We ran r2SCAN+rVV10 on a surface W atom (bonded to 10 W, and to O of the adsorbate; 0.1 Å above the adsorbate-free surface's top heavy atom; one of 4 alike) beside reacted MeSO3H (split into CH3O2S (on W) and OH (on W)) on clean (110) surface of tungsten (coverage 0.88 per nm²) (remark: other products may be lower) and found that its minimum W–W bond length is 2.70 Å, its longest W-W bond distance is 3.21 Å and its tungsten–oxygen bond distance to the adsorbate is 2.16 Å.